compound  space group  theory  magnetic moment per atom [μ_B/atom]
Sn$_{2}$Rh$_{3}$Zr$_{2}$  R3m  r2SCAN meta-GGA  0.14
U$_{2}$ScRb$_{3}$S$_{6}$  C2/m  r2SCAN+rVV10  0.50
AuCo$_{4}$Hf  F$\bar{4}$3m  r2SCAN meta-GGA  1.04
MnHCl$_{4}$  C2/c  r2SCAN+U+rVV10  0.00